* orthorhombic IrPtGe2 (space group Pmn21), (001) biaxial strain, ε = -1.6%: DFT (PBEsol) density of states within about 0.2 eV of the Fermi energy 0.145 states/eV per atom, total energy per atom referenced to zero strain 8.272 meV/atom, half-trace of the in-plane stress tensor (compression negative) -5.245 GPa
* rhombohedral AgBiAsI (space group R3m): MACE-MPA-0+D3(BJ) (machine-learned potential) lowest zone-center optical phonon frequency (negative if imaginary) 43.04 cm^-1
* Zr2CN (space group C2/c): DFT (PBEsol) mean atomic volume 12.3 Å³ per atom
* Sr2RuSnO6 (space group I4/m), +0.8% uniaxial strain along [001]: DFT (PBE) density of states within about 0.2 eV of the Fermi energy 0.455 states/eV per atom, spin polarization P close to the Fermi level -99.60 %, maximum local spin moment 1.411 Bohr magnetons, total energy per atom referenced to zero strain 0.686 meV/atom, σ (uniaxial, tension positive) 1.587 GPa
* orthorhombic FeNiBi2 (space group Cmmm), [100] axis strained uniaxially by -2.4%: MACE-MPA-0 (machine-learned potential) mean atomic volume 20.4 Å³ per atom
* trigonal CoPtCu (space group P3m1), (0001) biaxial strain, ε = +0.8%: DFT (PBE) density of states within about 0.2 eV of the Fermi energy 0.952 states/eV per atom, ⟨v_F⟩ 3.590 10⁵ m/s, spin polarization P close to the Fermi level -63.25 %, maximum local spin moment 1.755 Bohr magnetons
* BeCd4Se2Te3 (space group Cm), +2% uniaxial strain along [001]: DFT-LDA calculated smallest direct gap 0.369 eV
* rhombohedral RuFe3Sn4 (space group R3): DFT-LDA magnetic moment 0.52 μ_B/atom
* tetragonal PtNi2 (space group I4/mmm), [110] axis strained uniaxially by +0.8%: PET-OMat-S (machine-learned potential) total energy per atom referenced to zero strain 0.484 meV/atom, σ (uniaxial, tension positive) 1.511 GPa
* rhombohedral ordered GaAl0.5In0.5O3 (space group R3): DFT (PBE) C33 286.9 GPa, C44 74.12 GPa, polycrystalline Poisson's ratio ν (Hill average) 0.299, longitudinal acoustic velocity (polycrystalline average) 7.061 km s⁻¹, speed of sound (shear waves, polycrystal) 3.779 km s⁻¹, Debye temperature (elastic) 575.3 K
* trigonal PbGe7 (space group P3m1): MACE-MPA-0 (machine-learned potential) VRH shear modulus G 29.16 GPa, VRH Young's modulus 75.46 GPa, C11 102.6 GPa, C12 42.41 GPa, C13 36.47 GPa, C33 113.8 GPa
* orthorhombic osmium sesquisilicide (space group Pbcn): r2SCAN meta-GGA CBM effective mass 0.36 m0